Calculated properties

Q: What does r2SCAN+rVV10 give for RbK6O2 in P-1, No. 2?
A: The magnetic moment per atom is 0.0 μB per atom.